LiTiO(PO4) (lithium titanyl phosphate) [P21/c, monoclinic] by DFT-r2SCAN => crystallographic density Dx 3.13 g/cc, E_compound − E_competing phases 23 meV atom⁻¹, cohesive energy of the solid 5.80 eV per atom
2H-lead diiodide [P-3m1, trigonal] by rev-vdW-DF2 => crystallographic density Dx 6.01 g/cc, E_compound − E_competing phases -634 meV atom⁻¹; vs lab value: density 6.2 g/cm³ (hexagonal, layered)